DFT results

| formula | symmetry | system | theory | κ$_{l}$,avg (100 K, phonon BTE, r2SCAN) [W/(m·K)] | minimum over directions of the lattice thermal conductivity κ$_{l}$ at 100 K from r2SCAN Boltzmann transport [W/(m·K)] | κ$_{L}$,max/κ$_{L}$,min at 100 K (r2SCAN, BTE) | mean phonon Γ/ω at 100 K (r2SCAN BTE) [%] | fractional contribution of intermode tunnelling to κ$_{ph}$ at T = 100 K from the phonon Boltzmann equation in r2SCAN [%] |
|---|---|---|---|---|---|---|---|---|
| Rb$_{2}$SiS$_{3}$ | #12 | temperature: 100 | Boltzmann equation in r2SCAN | 1.75 | 1.37 | 1.64 | 1.86 | 3.89 |
| MgGeAs2 | I-42d | temperature: 100 | Boltzmann equation in r2SCAN | 64.49 | 61.87 | 1.13 | 0.14 | 0.31 |